Simulation summary

| Compound | Space group | Functional | Calculated direct band gap [eV] | Mass per unit volume [g/cm^3] | E_hull (compound itself excluded from the hull) [meV/atom] | experiment |
|---|---|---|---|---|---|---|
| Pb2Sb2S5 | No. 62 | HSE06+D3 | 1.54 | 6.38 | 4 | Pb2Sb2S5 (monoclinic): density = 5.692 g/cm³ (calculated from lattice parameters, X-ray) |